DFT results

We ran PBEsol on tetragonal WCr₂PtN (space group P4/mmm, no. 123) and found that its net spin moment is 0.0 Bohr magnetons per atom.

When cubic VReFe₄ (space group F4̄3m, no. 216) ((001) in-plane biaxial strain of +1%) is calculated with r²SCAN (remark: doubtful), the net spin moment is 1.7 Bohr magnetons per atom.